RPBE ΔSCF on r²SCAN+rVV10 geometries predicts that a surface Rh atom (bonded to 9 Rh, and to N of the adsorbate; 0.2 Å above the adsorbate-free surface's top heavy atom) beside intact adsorbed SiMe3(NMe2) on bare Rh(111) surface (coverage 1.01 per nm²) (remark: its lab check passed, but had no case like this) has a core-level Rh 3d5/2 binding energy (from the Fermi level, calibrated to one measured line) of 306.99 eV and a core-level Rh 3d5/2 binding-energy shift (relative to the substrate's own line) of -0.23 eV.